Computed values

r²SCAN+D3(BJ) run on Ra2GeO4 [I4/mmm] finished: mean electron effective mass = 0.34 m_e
rev-vdW-DF2 run on InGa3Te2Se2 [Cm], sheet, 2 layers finished: mean electron effective mass = 0.13 m_e
HISS run on BaCu2HfSe4 [I222] finished: mean electron effective mass = 0.53 m_e
r²SCAN+D3(BJ) run on Zr2S3OI4 [P1] finished: mean electron effective mass = 1.91 m_e
r²SCAN run on Al5As4Bi [I-4] (remark: doubtful) finished: mean electron effective mass = 0.32 m_e
r²SCAN run on Zr3SnO8 [Immm] finished: mean electron effective mass = 0.67 m_e
r²SCAN+D3(BJ) run on Al2TeSeS3 [Cm] finished: mean electron effective mass = 0.28 m_e
optPBE-vdW run on HfSn2S3Se3 [R3] finished: mean electron effective mass = 0.49 m_e
vdW-DF2 run on LaSeO [Cmce] finished: mean electron effective mass = 0.49 m_e
r²SCAN run on BeHgS2 [R3m] finished: mean electron effective mass = 0.17 m_e
r²SCAN run on Rb2SbF5 [Cmcm] finished: mean electron effective mass = 1.06 m_e
DFT-LDA run on GaAlS3 [R3c] (remark: doubtful) finished: mean electron effective mass = 0.18 m_e
rev-vdW-DF2 run on InSbO3 [R-3], two-dimensional structure, 2L (remark: doubtful) finished: mean electron effective mass = 1.89 m_e
GGA-PBEsol run on In3Ga3Al2P2As6 [C2] finished: mean electron effective mass = 0.05 m_e
HISS run on YSc2N3 [P21/m] (remark: doubtful) finished: mean electron effective mass = 0.27 m_e
vdW-DF3-opt2 run on Cs3VO2S2 [Imm2] finished: mean electron effective mass = 1.58 m_e